Computed values

AlN (space group P6_3mc, No. 186), ordered alloy with Sc substituting for 1 of 2 Al atoms, B4 parent lattice, cell formula AlScN2, cell symmetry P3m1, total charge 0, complete (0001) planes of Sc, [0001] tensile test under uniaxial stress conditions | r²SCAN | strain perpendicular to both the pulling direction and [2-1-10] at 15% axial extension: -3.2 % | strain perpendicular to both the pulling direction and [2-1-10] at 17.5% axial extension: -3.3 % | strain perpendicular to both the pulling direction and [2-1-10] at 20% axial extension: -3.4 % | strain perpendicular to both the pulling direction and [2-1-10] at 22.5% axial extension: -3.3 %